According to r²SCAN, wurtzite GaAs (P63mc) has a percentage lattice strain Δa/a at 1% volume dilatation of 0.34 and a Δc/c_0 in percent at a ΔV/V_0 of 1% of 0.32.
At the r²SCAN level, La4SrON4 (#87) shows an E_f of -1.80 eV/atom.
At the r2SCAN with spin–orbit coupling level, trirutile-type MgBi2O6 (remark: The undoped crystal's own electrons and holes change the coefficient by 10 μV/K or more up to 10¹⁹ per cm³ at 300 K, up to 10²⁰ at 600 K and up to 10²⁰ at 900 K, and the second set's often at heavier doping and lower temperature too. Those values, of which some even have their sign reversed, hang on the gap, and on giving electrons and holes the same relaxation time. r2SCAN usually makes a gap too narrow. HSE06 gives these bands a gap of 1.09 eV) shows an intrinsic carrier density at 300 K of 6.1e+17 cm^-3, an intrinsic carrier density at 600 K of 6.7e+18 cm^-3 and an intrinsic carrier density at 900 K of 2e+19 cm^-3.
At the r²SCAN level, Mg2Ba2B2TeO10 (#64) shows a frequency of the strongest IR mode of 1193 cm-1, a band strength A of the most intense IR absorption of 2740 km/mol, a sum of infrared (IR) band intensities of 11739 km/mol and a highest polar longitudinal optical phonon frequency of 1405 cm-1.
At the HSE06 with spin–orbit coupling level, hole-type charge carriers in barium zirconium oxide Ba2Zr7O16 (#148) shows a Seebeck coefficient at 600 K and a carrier concentration of 1e+18 cm⁻³ of 742 μV/K, a Seebeck coefficient at 600 K and a carrier concentration of 1e+19 cm⁻³ of 544 μV/K, a Seebeck coefficient at 600 K and a carrier concentration of 1e+20 cm⁻³ of 348 μV/K and a Seebeck coefficient at 600 K and a carrier concentration of 1e+21 cm⁻³ of 173 μV/K.
According to r2SCAN with spin–orbit coupling, hole-type charge carriers in silver bismuth tungsten oxide AgBiW2O8 (#12) (remark: The holes are so heavy that they may hop rather than move in bands, which the calculation assumes) has a Seebeck coefficient at 300 K and a carrier concentration of 1e+18 cm⁻³ of 717 μV/K, a Seebeck coefficient at 300 K and a carrier concentration of 1e+19 cm⁻³ of 518 μV/K, a Seebeck coefficient at 300 K and a carrier concentration of 1e+20 cm⁻³ of 321 μV/K and a Seebeck coefficient at 300 K and a carrier concentration of 1e+21 cm⁻³ of 126 μV/K.
According to r2SCAN with spin–orbit coupling, electrons in LaYO3 (Ibca) has a Seebeck coefficient at 900 K and a carrier concentration of 1e+18 cm⁻³ of -612 μV/K, a Seebeck coefficient at 900 K and a carrier concentration of 1e+19 cm⁻³ of -415 μV/K, a Seebeck coefficient at 900 K and a carrier concentration of 1e+20 cm⁻³ of -228 μV/K and a Seebeck coefficient at 900 K and a carrier concentration of 1e+21 cm⁻³ of -91 μV/K.
According to r²SCAN, HgCd3O4 (Pmn21) has a volume per atom of 16.6 Å^3/atom.
At the r2SCAN+rVV10 level, SnB2O3F2 (#157) (at T = 600 K) shows a lattice thermal conductivity along the a axis of 7.3 W m-1 K-1, a b-axis lattice thermal conductivity of 7.3 W m-1 K-1 and a lattice part of the thermal conductivity along c of 2.2 W m-1 K-1.
Measurements on Sr2HoSbO6 (tetragonal) find a static permittivity of 11.1 (at 1 MHz). According to r²SCAN, Sr2HoSbO6 (P21/c) has a static dielectric constant κ of 16.7.
At the HSE06 level, the O 1s core level of ordered Hf0.5Zr0.5O2 (#115) shows a binding energy relative to the valence band maximum of 526.30 eV.
At the HSE06 with spin–orbit coupling level, hole-type charge carriers in C10H16Ag2I4N4 (#2) shows a Seebeck coefficient at 900 K and a carrier concentration of 1e+18 cm⁻³ of 702 μV/K, a Seebeck coefficient at 900 K and a carrier concentration of 1e+19 cm⁻³ of 504 μV/K, a Seebeck coefficient at 900 K and a carrier concentration of 1e+20 cm⁻³ of 305 μV/K and a Seebeck coefficient at 900 K and a carrier concentration of 1e+21 cm⁻³ of 105 μV/K.
According to r2SCAN+rVV10, cubic Ca3PCl3 (at T = 600 K) has a κ_L of 2.0 W m-1 K-1, a phonon thermal conductivity of the isotopically pure crystal of 2.0 W m-1 K-1, a polycrystalline lattice thermal conductivity (100 nm grain size) of 1.6 W m-1 K-1, a phonon thermal diffusivity D_ph of 1.3 mm²/s, a C_V per unit volume of 1.58 MJ/(m³ K) and a heat-capacity-weighted mean anharmonic linewidth relative to frequency (%) of 6.9.
At the r²SCAN level, scheelite-type YbLiF4 shows a mean force-constant self-term for Li of 70 N/m, a mean force-constant self-term for Yb of 286 N/m and a mean force-constant self-term for F of 112 N/m.
According to r2SCAN+rVV10 and r2SCAN, Ga2TeSeS (#9) has a frequency of the strongest IR mode of 383 cm-1, a band strength A of the most intense IR absorption of 280 km/mol, a sum of infrared (IR) band intensities of 1198 km/mol and a highest polar longitudinal optical phonon frequency of 405 cm-1.
According to r2SCAN with spin–orbit coupling, conduction-band electrons in quartz-type BAsO4 has a largest ratio of power factor to scattering time at 300 K of 3.1 ×10¹⁰ W/(m K² s), a largest ratio of power factor to scattering time at 600 K of 8.5 ×10¹⁰ W/(m K² s) and a largest ratio of power factor to scattering time at 900 K of 14 ×10¹⁰ W/(m K² s).
At the r²SCAN level, the bismuth indium molybdenum oxide Bi3InMo2O12 (#15) (at T = 300 K) shows a cubic force at classical thermal amplitudes (% of harmonic) of 14, a percentage of the inverse lifetime of heat-carrying phonons due to four-phonon collisions of 11 and a percentage contribution of tunneling to thermal conductivity of 30.
At the r²SCAN level, Ta9NbO25 (I-4) shows a centroid of the Ta-projected phonon DOS of 188 cm-1, a centroid of the Nb-projected phonon DOS of 273 cm-1 and a centroid of the O-projected phonon DOS of 442 cm-1.
At the r2SCAN with spin–orbit coupling level, hole-type charge carriers in ordered Sn0.25Ge0.25Si0.5 (#122) (remark: The undoped crystal's own electrons and holes change the coefficient by 10 μV/K or more up to 10¹⁹ per cm³ at 900 K, and the second set's often at heavier doping and lower temperature too. Those values hang on the gap, and on giving electrons and holes the same relaxation time. r2SCAN usually makes a gap too narrow. HSE06 gives these bands a gap of 0.97 eV) shows a Seebeck coefficient at 600 K and a carrier concentration of 1e+18 cm⁻³ of 524 μV/K, a Seebeck coefficient at 600 K and a carrier concentration of 1e+19 cm⁻³ of 334 μV/K, a Seebeck coefficient at 600 K and a carrier concentration of 1e+20 cm⁻³ of 166 μV/K and a Seebeck coefficient at 600 K and a carrier concentration of 1e+21 cm⁻³ of 61 μV/K.
According to r²SCAN, Sn5P6O24 (#148) has a percentage lattice strain Δa/a at 1% volume dilatation of 0.47 and a Δc/c_0 in percent at a ΔV/V_0 of 1% of 0.06.
At the r2SCAN+U and HSE06 level, K2CoO2 (P21/c) shows a frequency of the strongest IR mode of 691 cm-1, a band strength A of the most intense IR absorption of 447 km/mol, a sum of infrared (IR) band intensities of 1507 km/mol and a highest polar longitudinal optical phonon frequency of 752 cm-1.
At the HSE06 with spin–orbit coupling level, the titanium nickel antimonide Ti3Ni4Sb4 (#121) shows an undoped electrical conductivity over relaxation time at 600 K of 0.0042 ×10¹⁸ per Ω m s and an undoped electrical conductivity over relaxation time at 900 K of 0.11 ×10¹⁸ per Ω m s.
According to r2SCAN+rVV10, the strontium calcium bismuth nitride Sr2CaBiN (#123) (at T = 600 K) has a Λ_median of heat-carrying phonons of 2.7 nm, a median speed of heat-carrying phonons of 2.1 km s⁻¹ and a median lifetime of heat-carrying phonons of 2.1 ps.
According to r2SCAN+U, MnFe2Sb2P6O24 (#148) has an rms atomic displacement of manganese per Cartesian direction at 298 K of 0.113 Å, an rms atomic displacement of iron per Cartesian direction at 298 K of 0.073 Å, an rms atomic displacement of antimony per Cartesian direction at 298 K of 0.064 Å, an rms atomic displacement of phosphorus per Cartesian direction at 298 K of 0.069 Å and an rms atomic displacement of oxygen per Cartesian direction at 298 K of 0.109 Å.